Benchmark for β-Hg (I4/mmm)

Lattice constant a: calculated: DFT (PBEsol) 3.793 Å | experiment: 3.995 Å (β, body-centred tetragonal)
Density: calculated: vdW-DF-cx 13.54 g/cm³; DFT (PBEsol) 13.84 g/cm³ | experiment: 14.77 g/cm³ (β, tetragonal, from X-ray lattice constants)
Band gap: calculated: vdW-DF-cx 0.00 eV; LDA+SOC 0.00 eV; rev-vdW-DF2 0.00 eV; revPBE 0.00 eV; DFT (PBE) 0.00 eV; TPSS 0.00 eV; DFT-LDA 0.00 eV; DFT (PBEsol) 0.00 eV | experiment: 0 eV (β, a metal, no gap)
Lattice constant c: calculated: DFT (PBEsol) 3.329 Å | experiment: 2.825 Å (β, tetragonal, 77 K)